PBEsol predicts that aluminum oxide (Al$_2$O$_3$) [P6$_3$/mmc, #194] has a Hill shear modulus of 115.2 GPa, an E$_{Hill}$ of 294.7 GPa, a second-order elastic constant C$_{11}$ of 377.4 GPa, a second-order elastic constant C$_{12}$ of 217.1 GPa and a second-order elastic constant C$_{13}$ of 106.5 GPa. In experiments on Al2O3 (R-3c), the Young's modulus is 390 GPa (99.5% Al2O3 ceramic). In experiments on Al2O3 (phase not stated), the shear modulus is 160 GPa (298 K). N12 predicts that NaCaP [F$\bar{4}$3m, #216] has a Hill shear modulus of 25.26 GPa, an E$_{Hill}$ of 63.07 GPa, a second-order elastic constant C$_{11}$ of 82.61 GPa, a second-order elastic constant C$_{12}$ of 21.39 GPa and a second-order elastic constant C$_{44}$ of 22.21 GPa. PBEsol predicts that Cs$_3$NaAu$_2$Sb$_2$ [Pm, #6] has a Hill shear modulus of 4.48 GPa, an E$_{Hill}$ of 12.17 GPa, a ν$_{VRH}$ of 0.358, a longitudinal wave speed c$_L$ in a polycrystal of 1.849 km/s and a transverse acoustic velocity v$_T$ in polycrystalline form of 0.870 km/s. PET-OMat-S (machine-learned potential) gives Y2PdAu3Ga4 [P-4m2] a Hill shear modulus of 23.36 GPa, an E$_{Hill}$ of 64.73 GPa, a second-order elastic constant C$_{11}$ of 108.0 GPa, a second-order elastic constant C$_{12}$ of 80.47 GPa, a second-order elastic constant C$_{13}$ of 87.54 GPa and a second-order elastic constant C$_{33}$ of 132.1 GPa. SevenNet-0 (machine-learned potential) gives WRu2Ni3Al4 [P4mm] a Hill shear modulus of 48.19 GPa, an E$_{Hill}$ of 134.2 GPa, a second-order elastic constant C$_{11}$ of 228.8 GPa, a second-order elastic constant C$_{12}$ of 187.2 GPa, a second-order elastic constant C$_{13}$ of 192.8 GPa and a second-order elastic constant C$_{33}$ of 276.6 GPa. MACE-MPA-0 (machine-learned potential) gives WIr$_3$Co$_2$ [C2/m, #12] a Hill shear modulus of 150.0 GPa, an E$_{Hill}$ of 382.5 GPa, a ν$_{VRH}$ of 0.275, a longitudinal wave speed c$_L$ in a polycrystal of 5.214 km/s, a transverse acoustic velocity v$_T$ in polycrystalline form of 2.904 km/s and a θ$_D$ from the mean sound velocity of 402.7 K. SevenNet-0 (machine-learned potential) predicts that Ti$_2$Ni$_4$ZnAl [P$\bar{3}$m1, #164] has a Hill shear modulus of 35.60 GPa, an E$_{Hill}$ of 99.76 GPa, a second-order elastic constant C$_{11}$ of 230.3 GPa, a second-order elastic constant C$_{12}$ of 144.3 GPa, a second-order elastic constant C$_{13}$ of 134.8 GPa and a second-order elastic constant C$_{33}$ of 227.5 GPa. PET-MAD-S 1.6 (machine-learned potential) gives MgZn$_3$S$_2$Se$_2$ [Pmm2, #25] a Hill shear modulus of 28.31 GPa, an E$_{Hill}$ of 73.98 GPa, a ν$_{VRH}$ of 0.307, a longitudinal wave speed c$_L$ in a polycrystal of 4.919 km/s, a transverse acoustic velocity v$_T$ in polycrystalline form of 2.598 km/s and a θ$_D$ from the mean sound velocity of 309.1 K. PET-MAD-S 1.6 (machine-learned potential) gives Rb2NbCl6 [Fm-3m] a Hill shear modulus of 7.55 GPa, an E$_{Hill}$ of 19.24 GPa, a second-order elastic constant C$_{11}$ of 20.29 GPa, a second-order elastic constant C$_{12}$ of 11.10 GPa, a second-order elastic constant C$_{44}$ of 10.53 GPa and a ν$_{VRH}$ of 0.274. SevenNet-0 (machine-learned potential) predicts that calcium orthogermanate (Ca$_2$GeO$_4$) [P2$_1$/c, #14] has a Hill shear modulus of 35.98 GPa, an E$_{Hill}$ of 94.40 GPa, a ν$_{VRH}$ of 0.312, a longitudinal wave speed c$_L$ in a polycrystal of 5.896 km/s, a transverse acoustic velocity v$_T$ in polycrystalline form of 3.084 km/s and a θ$_D$ from the mean sound velocity of 430.4 K. SevenNet-l3i5 (machine-learned potential) gives Nb$_5$Fe [C2/m, #12] a Hill shear modulus of 23.12 GPa, an E$_{Hill}$ of 66.49 GPa, a ν$_{VRH}$ of 0.438, a longitudinal wave speed c$_L$ in a polycrystal of 5.006 km/s, a transverse acoustic velocity v$_T$ in polycrystalline form of 1.665 km/s and a θ$_D$ from the mean sound velocity of 218.2 K. SevenNet-l3i5 (machine-learned potential) predicts that ScPdGa [P6$_3$/mmc, #194] has a Hill shear modulus of 20.37 GPa, an E$_{Hill}$ of 57.56 GPa, a relative total energy (Pnma phase taken as zero) of 16.30 meV per atom, a ν$_{VRH}$ of 0.413, a longitudinal wave speed c$_L$ in a polycrystal of 4.432 km/s and a transverse acoustic velocity v$_T$ in polycrystalline form of 1.706 km/s. PET-OMat-S (machine-learned potential) predicts that HfRhPdZn [I$\bar{4}$m2, #119] has a Hill shear modulus of 57.98 GPa, an E$_{Hill}$ of 155.9 GPa, a second-order elastic constant C$_{11}$ of 207.6 GPa, a second-order elastic constant C$_{12}$ of 141.2 GPa, a second-order elastic constant C$_{13}$ of 146.6 GPa and a second-order elastic constant C$_{33}$ of 216.1 GPa. MACE-MPA-0 (machine-learned potential) predicts that SrCaLa$_2$Ag$_2$Se$_6$ [Pm, #6] has a Hill shear modulus of 22.52 GPa, an E$_{Hill}$ of 57.64 GPa, a ν$_{VRH}$ of 0.280, a longitudinal wave speed c$_L$ in a polycrystal of 3.661 km/s, a transverse acoustic velocity v$_T$ in polycrystalline form of 2.025 km/s and a θ$_D$ from the mean sound velocity of 222.3 K. SevenNet-l3i5 (machine-learned potential) predicts that PdZn [Pmmn] has a Hill shear modulus of 25.39 GPa, an E$_{Hill}$ of 70.75 GPa, a ν$_{VRH}$ of 0.394, a longitudinal wave speed c$_L$ in a polycrystal of 3.901 km/s, a transverse acoustic velocity v$_T$ in polycrystalline form of 1.635 km/s and a θ$_D$ from the mean sound velocity of 223.1 K. PET-OMat-S (machine-learned potential) predicts that Cr$_4$Mo$_3$ [C2/m, #12] has a Hill shear modulus of 99.13 GPa, an E$_{Hill}$ of 259.7 GPa, a ν$_{VRH}$ of 0.310, a longitudinal wave speed c$_L$ in a polycrystal of 6.426 km/s, a transverse acoustic velocity v$_T$ in polycrystalline form of 3.371 km/s and a θ$_D$ from the mean sound velocity of 471.6 K. PET-OMat-S (machine-learned potential) gives Ti$_2$V$_2$Si$_4$As$_3$P [I4mm, #107] a Hill shear modulus of 96.01 GPa, an E$_{Hill}$ of 234.4 GPa, a second-order elastic constant C$_{11}$ of 309.3 GPa, a second-order elastic constant C$_{12}$ of 42.54 GPa, a second-order elastic constant C$_{13}$ of 74.60 GPa and a second-order elastic constant C$_{33}$ of 258.0 GPa. rVV10 gives antimony triiodide (SbI$_3$) [C2/m, #12] a Hill shear modulus of 7.46 GPa, an E$_{Hill}$ of 19.17 GPa and a ν$_{VRH}$ of 0.284. PET-OMat-S (machine-learned potential) predicts that In$_2$Al$_3$AsSb$_4$ [R3m, #160] has a Hill shear modulus of 23.76 GPa, an E$_{Hill}$ of 60.67 GPa, a second-order elastic constant C$_{11}$ of 80.79 GPa, a second-order elastic constant C$_{12}$ of 29.85 GPa, a second-order elastic constant C$_{13}$ of 24.14 GPa and a second-order elastic constant C$_{33}$ of 90.13 GPa. MACE-MPA-0 (machine-learned potential) gives Ni$_4$Ag$_5$ [I4/mmm, #139] a Hill shear modulus of 44.20 GPa, an E$_{Hill}$ of 117.2 GPa, a second-order elastic constant C$_{11}$ of 170.6 GPa, a second-order elastic constant C$_{12}$ of 58.34 GPa, a second-order elastic constant C$_{13}$ of 100.1 GPa and a second-order elastic constant C$_{33}$ of 157.2 GPa. Stillinger-Weber (force field) predicts that Cd3Hg3SSe5 [P3m1] has a Hill shear modulus of 25.52 GPa, an E$_{Hill}$ of 66.26 GPa, a second-order elastic constant C$_{11}$ of 91.34 GPa, a second-order elastic constant C$_{12}$ of 38.86 GPa, a second-order elastic constant C$_{13}$ of 34.56 GPa and a second-order elastic constant C$_{33}$ of 94.21 GPa. PET-MAD-S 1.6 (machine-learned potential) predicts that MgSn$_2$P$_2$ [R$\bar{3}$m, #166] has a Hill shear modulus of 29.24 GPa, an E$_{Hill}$ of 71.40 GPa, a second-order elastic constant C$_{11}$ of 102.2 GPa, a second-order elastic constant C$_{12}$ of 28.74 GPa, a second-order elastic constant C$_{13}$ of 25.20 GPa and a second-order elastic constant C$_{33}$ of 47.82 GPa. PET-OMAD-S (machine-learned potential) predicts that Ta$_5$Nb$_4$ [Fmmm, #69] has a Hill shear modulus of 23.21 GPa, an E$_{Hill}$ of 66.45 GPa, a ν$_{VRH}$ of 0.432, a longitudinal wave speed c$_L$ in a polycrystal of 3.801 km/s, a transverse acoustic velocity v$_T$ in polycrystalline form of 1.318 km/s and a θ$_D$ from the mean sound velocity of 171.4 K. PET-OMat-S (machine-learned potential) gives Ti$_2$Si [I4/mcm, #140] a Hill shear modulus of 95.94 GPa, an E$_{Hill}$ of 234.5 GPa, a second-order elastic constant C$_{11}$ of 239.5 GPa, a second-order elastic constant C$_{12}$ of 103.9 GPa, a second-order elastic constant C$_{13}$ of 78.18 GPa and a second-order elastic constant C$_{33}$ of 266.4 GPa. SevenNet-0 (machine-learned potential) gives Zr$_4$NbC$_3$N$_2$ [R$\bar{3}$m, #166] a Hill shear modulus of 125.0 GPa, an E$_{Hill}$ of 323.2 GPa, a second-order elastic constant C$_{11}$ of 416.0 GPa, a second-order elastic constant C$_{12}$ of 168.7 GPa, a second-order elastic constant C$_{13}$ of 189.1 GPa and a second-order elastic constant C$_{33}$ of 410.4 GPa. MACE-MPA-0 (machine-learned potential) gives Nb$_4$O$_5$ [I4/m, #87] a Hill shear modulus of 31.03 GPa, an E$_{Hill}$ of 88.39 GPa, a second-order elastic constant C$_{11}$ of 269.1 GPa, a second-order elastic constant C$_{12}$ of 185.9 GPa, a second-order elastic constant C$_{13}$ of 125.2 GPa and a second-order elastic constant C$_{33}$ of 338.9 GPa. PET-OMat-S (machine-learned potential) gives Ti$_2$Cr$_2$C$_3$ [R$\bar{3}$m, #166] (remark: doubtful: the cell is unstable against strain in DFT) a Hill shear modulus of 41.60 GPa, an E$_{Hill}$ of 115.3 GPa, a second-order elastic constant C$_{11}$ of 256.9 GPa, a second-order elastic constant C$_{12}$ of 92.83 GPa, a second-order elastic constant C$_{13}$ of 139.6 GPa and a second-order elastic constant C$_{33}$ of 259.9 GPa. PET-OMat-S (machine-learned potential) gives Fe7Pb [I4/mmm] a Hill shear modulus of 54.49 GPa, an E$_{Hill}$ of 142.0 GPa, a second-order elastic constant C$_{11}$ of 199.1 GPa, a second-order elastic constant C$_{12}$ of 56.95 GPa, a second-order elastic constant C$_{13}$ of 104.4 GPa and a second-order elastic constant C$_{33}$ of 152.1 GPa. PET-OMat-S (machine-learned potential) gives LiTiCoSn [F-43m] a Hill shear modulus of 65.79 GPa, an E$_{Hill}$ of 166.4 GPa, a second-order elastic constant C$_{11}$ of 194.9 GPa, a second-order elastic constant C$_{12}$ of 79.55 GPa, a second-order elastic constant C$_{44}$ of 71.83 GPa and a ν$_{VRH}$ of 0.265. SevenNet-0 (machine-learned potential) predicts that Y$_2$AuPt$_3$ [P4mm, #99] has a Hill shear modulus of 24.27 GPa, an E$_{Hill}$ of 67.90 GPa, a second-order elastic constant C$_{11}$ of 130.1 GPa, a second-order elastic constant C$_{12}$ of 97.11 GPa, a second-order elastic constant C$_{13}$ of 91.22 GPa and a second-order elastic constant C$_{33}$ of 206.1 GPa. PET-OMAD-S (machine-learned potential) gives YAsS [Pnma, #62] a Hill shear modulus of 58.07 GPa, an E$_{Hill}$ of 141.8 GPa, a ν$_{VRH}$ of 0.221, a longitudinal wave speed c$_L$ in a polycrystal of 5.479 km/s, a transverse acoustic velocity v$_T$ in polycrystalline form of 3.278 km/s and a θ$_D$ from the mean sound velocity of 397.4 K. PET-OMat-S (machine-learned potential) predicts that LaY$_4$ [R$\bar{3}$m, #166] has a Hill shear modulus of 17.29 GPa, an E$_{Hill}$ of 44.27 GPa, a second-order elastic constant C$_{11}$ of 62.18 GPa, a second-order elastic constant C$_{12}$ of 21.37 GPa, a second-order elastic constant C$_{13}$ of 17.41 GPa and a second-order elastic constant C$_{33}$ of 65.08 GPa.